1. ordered Hf₀.₅Zr₀.₅O₂ in Pc, nearest-neighbor Ti_Hf–Al_Hf pair, alloy with ordered site occupancies, energetically preferred defect structure taken separately for each charge: DFT (r2SCAN) (remark: the pair may not be bound; the supercell may bias an open shell's anisotropy; not checked against measurements) minimum eigenvalue of the elastic dipole tensor P(q = -3), electron chemical potential at the VBM (positive for a defect that expands the host) -1.4 eV, middle principal elastic dipole moment at charge -3, Fermi level at VBM (sign convention: positive expands the crystal) 2.4 eV, largest elastic dipole eigenvalue at charge -3, Fermi energy at the valence-band maximum (positive if the lattice expands) 10.1 eV
2. Al(Me-amd)(CH₃)₂ adsorbate on the (111) face of rhodium, Me-amd: N,N'-dimethylacetamidinate: detailed balance with unit sticking on optB88-vdW//rev-vdW-DF2 (remark: the same calculation in rev-vdW-DF2 missed its lab check on binding energies; some starts fell apart, so it may be short-lived) log10 of the desorption rate constant in s⁻¹ at 300 °C -0.2, log10 of the desorption rate constant in s⁻¹ at 400 °C 2.9
3. the aqueous cleavage of the Si-O bond of Si(OH)3-OB(OH)3⁻ (a cluster model of borosilicate glass) by F⁻ with NH4⁺, 3 further explicit waters, etchant at 1 mol/L, its parts already together, associative path: r2SCAN-D4/SMD//B3LYP-D4 (remark: this method missed its lab check; the change with temperature is unreliable) per-bond log10 TST rate (rate in s⁻¹) for 1 M preassociated etchant at T = 80 °C 5.3
4. HfSiO₄ in I4₁/amd, nearest-neighbor V_O–P_Si pair, charge -1, atom: O with 1 P at 1.65 Å and 2 Hf at 2.12 to 2.30 Å, 1.6 Å from the defect: PBEsol ΔSCF on r2SCAN geometries (remark: such values missed their lab check) ΔEB(O 1s) relative to the perfect crystal -0.43 eV
5. N dangling bond (backed by two Si) with Se in place of the N near the interface of SiO2 on Si3N4, depth in a-Si₃N₄ = 4.4 Å, relative to interface 1: hybrid DFT (HSE06) (remark: one site in one model; the glass itself may hold the carrier; this method missed its lab check) thermodynamic transition level ε(+2/+1) relative to the valence band maximum of amorphous Si₃N₄ 0.59 eV, thermodynamic transition level ε(+1/0) relative to the valence band maximum of amorphous Si₃N₄ 0.76 eV
6. atomic I adsorbed on Co/Si-terminated CoSi(100) precovered with 2.6 acac per nm², 1.56 nm² cell, acac: acetylacetonate: r2SCAN+rVV10//rev-vdW-DF2 (remark: the same calculation in rev-vdW-DF2 missed its lab check on clean surfaces; the layer rearranges into a higher form than its reference, and a lower one may exist; the slab's lower magnetic state isn't used) E_ads (negative if bound) -2.27 eV
7. NiAl in Pm-3m, vacancy-mediated migration of zirconium, begun from Zr on an Ni site and an Ni vacancy, lowest pair configuration with Zr relocated to an Al site: DFT (r2SCAN) Q_Bader(Zr), lowest-energy state 1.42 e, local magnetic moment on Zr in the most stable configuration 0 Bohr magnetons, ΔV_rel (ground state) 13.2 Å³, minimum Zr-Ni distance in the ground state 2.53 Å, minimum Zr-Al distance in the ground state 2.74 Å
8. 4H-SiC, Nᵢ, 4H phase, 1 × 10^20 cm^-3 of defects with charge -1, ignoring phonon scattering by free carriers: PBEsol (partly with r2SCAN force constants) + T-matrix and Boltzmann transport (remark: the same calculation in r2SCAN missed its lab check on dopants that give free carriers; the defect's scattering is probably a little low; from a small supercell, whose images affect the defect strongly) ⟨τph-def⁻¹⟩ at 2 THz 1.7 ns⁻¹, ⟨τph-def⁻¹⟩ at 3 THz 28 ns⁻¹, ⟨τph-def⁻¹⟩ at 4 THz 230 ns⁻¹, ⟨τph-def⁻¹⟩ at 6 THz 58 ns⁻¹, ⟨τph-def⁻¹⟩ at 8 THz 100 ns⁻¹, ⟨τph-def⁻¹⟩ at 12 THz 83 ns⁻¹
9. Cu₃Pt (1 0 0) in Pm-3m, L1_2 structure, 18.4 Å slab relaxed in a 1×1 surface cell, cleaved between planes 1.84 Å apart, Cu+Pt terminated on one side and Cu on the other, Cu-terminated side, topmost Cu atom: DFT (r2SCAN) outward relaxation relative to the bulk-terminated position -0.05 Å, in-plane displacement from the bulk position 0.00 Å, partial charge from Bader analysis 0.11 e, nearest Cu–Pt separation 2.554 Å
10. the transition state of the gas-phase ligand exchange MoO2Br2 + In(CH3)3 → MoO2(CH3)Br + In(CH3)2Br, singlet path: ωB97X-D3(BJ) modulus of the imaginary frequency ω‡ 64 1/cm, oxygen–indium interatomic distance for the additional bond joining the reactants 2.41 Å, Mayer bond order for the additional inter-reactant O-In bond 0.14, net charge of the first reactant fragment from Hirshfeld population analysis 0.10 e
11. hydrolytic cleavage of the aluminum–nitrogen bond of the AlN model compound AlCl₂(H₂O)-NH₂ by H₃O⁺ in aqueous acid, 3 more waters included explicitly, 1 mol dm⁻³ etchant, proceeds by hydrolysis: ωB97M-V/SMD//B3LYP-D4 (remark: this method missed its lab check; includes the metal's uptake of water; the metal may hold too few waters) E_elec(RC) rel. to isolated reactants -101.6 kJ/mol, electronic energy of the transition state relative to the separated reactants (Al-N breaks and H transfer) -29.2 kJ/mol, electronic energy of the product complex relative to the isolated reactants -86.4 kJ/mol
12. amorphous oxide of In and Ga in the atomic ratio 1:1, Ga atom (neighbours O at 1.85, 1.86 and 1.86 Å; nearest metal Ga at 3.05 Å; 1.95 Å from the defect) with the most spin in its sphere at an O vacancy holding one H (charge 0; as H on metal; the missing O was bonded to 2 In and 1 Ga; nearest metals Ga at 2.0 Å, In at 2.0 Å, In at 2.1 Å, In at 3.7 Å and Ga at 3.7 Å): HSE06 on r2SCAN geometries (remark: not checked against measurements; a learned potential made the glass; it may ionize in a larger cell; this method's Ga and In couplings were 30 to 70% too small in two measured radicals; the isotropic part lacks core polarization; this form is never the stable one in HSE06) ⁶⁹Ga Fermi-contact hyperfine constant 2992 MHz, ⁶⁹Ga hyperfine tensor principal component with the smallest absolute value 2923 MHz, principal value of A(⁶⁹Ga) with the second-largest magnitude 2924 MHz, ⁶⁹Ga hyperfine principal value (largest in magnitude) 3130 MHz
13. first-order saddle point on the gas-phase protolysis pathway from Sn(CH₃)(OH)₃ + H₂O to Sn(OH)₄ + CH₄, singlet PES: ωB97X-D3(BJ) length of the breaking Sn–C bond 2.36 Å, Mayer bond index of the breaking Sn···C bond 0.61, length of the breaking H–O bond 1.29 Å, Mayer bond index of the breaking H···O bond 0.38, length of the forming Sn–O bond 2.13 Å, Mayer bond order of the developing tin–oxygen bond 0.59
14. α-cristobalite SiO2(101) with 4.9 single silanols per nm², loss peak (mostly the O-H stretch of weakly hydrogen-bonded OH bonded to Si; the higher in wavenumber of 2 such) in the infrared difference spectrum (after less before, reacting groups only, field normal to the surface, 20 cm-1 line width) of the step O-H* + HfCp(NMe2)3 → O-Hf(C5H5)(NMe2)2* + HNMe2, 1.6 nm² cell: r2SCAN+rVV10 (remark: not checked against measurements; the product may have lower forms) equivalent single-line IR intensity of the bleach (peak-height basis, per cell) 7.8 km/mol
15. Ti diffusion along the coincidence interface of Mo(110) with Ta-terminated WC-type TaN(0001), coincidence-site match of 15:14 surface cells, θ = 0.4°, TaN strain 1.4%, -0.7%: DFT (r2SCAN) (remark: this method missed its lab check; an idealized interface) migration energy of the substitutional titanium–molybdenum vacancy complex along [-111] 1.95 eV, migration energy of the substitutional titanium–molybdenum vacancy complex along [1-12] 1.55 eV
16. bare Co(0001), C atom (in CH2O; bonded to 2 H and O, and to Co of the surface) of the adsorbed product of the step OMe* → H2C=O* + H* (earlier: OMe is adsorbed alone), coverage 1.19 per nm²: r2SCAN+rVV10 (remark: the product may have lower forms) bonded C–H distance 1.09 Å, bonded C–O distance 1.36 Å, carbon–cobalt bond distance to the surface 1.98 Å, vertical distance above the highest heavy atom of the adsorbate-free surface 2.1 Å
17. hydrolytic cleavage of the silicon–germanium bond of the SiGe model compound Si(GeH₃)₃-GeH₃ by H₃O⁺ in aqueous acid, extra explicit H2O: 3, etchant: 1 mol/L, pathway: direct, no adduct: r2SCAN-D4/SMD//B3LYP-D4 (remark: this method missed its lab check; probably too high, as the hydronium must stay beside the bond; ωB97M-V's barriers for Ge and SiGe are far above those from measured etch rates) Gibbs free energy of activation ΔG‡ at 25 °C for the greatest climb from the reactants or any previously reached minimum 189.8 kJ/mol, common logarithm of the transition-state theory (TST) rate per bond per second in 1 molar etchant at 25 °C -20.5
18. the reaction AlCpCl* → Al(Cp)* + Cl* on Al-terminated D023-ZrAl3(110): optB88-vdW//rev-vdW-DF2 (remark: the same calculation in rev-vdW-DF2 missed its lab check) energy barrier for the surface reaction from the adsorbed initial state 0.14 eV
19. amorphous InGaZnO4 with 6.9 OH per nm², band of the Ga-O stretch of O bonded to Ga and W (mixed with the W-O stretch of O bonded to Ga and W; one mode per cell) at the reacting site after the step O-WF5* + H2O → O-WF4(OH)* + HF (earlier: WF6 binds at O-H and loses F as HF), 1.2 nm² cell: rev-vdW-DF2 (remark: not checked against measurements; one small patch, and a learned potential made the glass; the product may have lower forms; less sure, as it couples to atoms that were held) absolute IR intensity A per cell (E-field perpendicular to the surface) 14 km/mol
20. amorphous Ta24Ti36N40, melt-quenched: DFT-PBEsol (remark: a learned potential made the glass) typical distance from Ta to the nearest atom of the same element 2.82 Å, typical interatomic distance from tantalum to the closest titanium 2.78 Å, typical interatomic distance from tantalum to the closest nitrogen 2.08 Å, typical distance from Ti to the nearest atom of the same element 2.75 Å, typical interatomic distance from titanium to the closest nitrogen 2.01 Å, typical distance from N to the nearest atom of the same element 2.72 Å
21. the reaction MoCp2Cl2(g) + 2 SiH(CH3)3(g) → Mo(s) + 2 SiCl(CH3)3(g) + 2 CpH(g): rev-vdW-DF2 (remark: this method missed its lab check, putting depositions too far uphill) ΔE_elec of reaction -0.85 eV, reaction free energy ΔG(T = 200 °C, pi = 1 bar for each gas) -1.69 eV, reaction free energy ΔG(T = 300 °C, pi = 1 bar for each gas) -1.87 eV, reaction free energy ΔG(T = 400 °C, pi = 1 bar for each gas) -2.05 eV
22. clean Ni(111), ordered monolayer of the amine C12H27N (R-NH2 → RNH2*, R = dodecyl), 3.85 molecules/nm², 1 per cell: BEEF-vdW on rev-vdW-DF2 geometries (remark: not checked against measurements; uncertain by about 0.2 μB) adsorbate-induced shift in the spin moment of the FM slab -0.2 μB per molecule
23. AlN, nearest-neighbor V_Al–Y_Al pair, charge 0, spin 3/2, about Cs symmetry, nucleus: N with 3 Al at 1.87 to 1.90 Å and 1 Y at 2.61 Å, 3.46 Å from the atom with the most spin: hybrid DFT (HSE06) isotropic ¹⁴N hfcc 5.40 MHz, dipolar hyperfine coupling T of ¹⁴N (A∥ = A_iso + 2T) 3.09 MHz, ¹⁴N nuclear quadrupole coupling constant 0.63 MHz, η_EFG 0.53, integrated spin magnetization in the atom's Voronoi volume 0.189 electrons, s-projected spin magnetization within the atom's PAW sphere 0.008 electrons
24. gaseous BMe2(SiMe3), name: dimethyl(trimethylsilyl)borane: binary-encounter-Bethe (BEB) theory on Hartree-Fock orbitals with an ωB97M-V threshold (remark: not checked against measurements) E(σ_max) for electron-impact ionization 70 eV